Computed values

Mg₂PtPd in I4/mmm, tetragonal by PET-MAD-S 1.6 (machine-learned potential) (remark: doubtful: it relaxed to a cell whose proportions differ from the given one's by over 8%) → V/N 15.6 Å^3/atom
Rb₂TeBr₄I₂ in C2/m, monoclinic by r²SCAN → static dielectric constant ε_0 8.1
MgZrIrIn in F-43m, cubic, uniaxially strained by +3% along [110], zero transverse strain by PBEsol → E(ε) − E(0) 11.19 meV atom⁻¹, applied uniaxial stress (σ > 0 for tension) 6.503 GPa
CsRb₂Ir₃S₆ in Cm, monoclinic, (001) plane strained biaxially by +1% by HSE06 → a-axis length 6.493 Å, b-axis length 11.25 Å, c 7.484 Å, D_calc 6.812 g/cm³, avg. NN distance r_NN 2.619 Å, d_min(Ir–first shell) 2.399 Å